Computed values

perovskite YGaO₃ (Pnma) by r2SCAN+rVV10 -> theoretical density 6.30 g/cm³, decomposition energy ΔEd (compound minus competing phases) 16 meV/atom, crystal binding energy relative to isolated atoms 6.26 eV atom⁻¹
Sc23Ga7Sn2O48 (P1) by DFT-HSE06 -> calculated VBM–CBM gap 2.9 eV
CoTe₂ (Pbcn) by DFT-r2SCAN -> magnetization M 0.3 μ_B/atom
GdHf16Ta(CN2)9N18 (P3m1) by DFT-r2SCAN (remark: the magnetic order is undecided) -> magnetization M 0.1 μ_B/atom
CaLu₂ZrS₆ (C2/m) by DFT-r2SCAN -> K0 46 GPa
senarmontite (Sb₂O₃) by r2SCAN+rVV10 -> self-trapping energy of the hole polaron 0.37 eV, depth of the hole polaron level 1.04 eV
VTc2Ge (Fm-3m) by r2SCAN+rVV10 -> enthalpy of formation -0.4 eV atom⁻¹
ScAl₂Ge₂ (P3̄m1) by DFT-r2SCAN -> enthalpy of formation -0.4 eV atom⁻¹
CaPrAlO₄ (I4mm) by the study of doping limits (r2SCAN, against HSE06's band edges) -> E_CBM − E_pin for n-type doping -0.01 eV, p-type doping limit above the VBM 1.35 eV
bilayer Ruddlesden–Popper Sr₃Ir₂O₇ (C2/c) by DFT-r2SCAN -> theoretical density 7.94 g/cm³, decomposition energy ΔEd (compound minus competing phases) 31 meV/atom, crystal binding energy relative to isolated atoms 5.32 eV atom⁻¹
CaSb₂O₄ (C2/m) by DFT-r2SCAN -> enthalpy of formation -2.0 eV atom⁻¹
Sc₂TeO₆ (P321) by r2SCAN+rVV10, averaged at 300 K -> average effective mass of holes 10.41 m_0
KInNb2B4O12 (Pc) by DFT-r2SCAN -> theoretical density 3.53 g/cm³, decomposition energy ΔEd (compound minus competing phases) 36 meV/atom, crystal binding energy relative to isolated atoms 6.31 eV atom⁻¹
Be₂Ti₃O₈ (Cmce) by DFT-r2SCAN -> enthalpy of formation -3.1 eV atom⁻¹
MoGeSi (Cmcm) by DFT-r2SCAN -> theoretical density 7.67 g/cm³, decomposition energy ΔEd (compound minus competing phases) 58 meV/atom, crystal binding energy relative to isolated atoms 4.98 eV atom⁻¹, DOS(EF) 0.07 per eV per atom
Ga3AsSe3 (Pc) by r2SCAN+rVV10 -> K0 48 GPa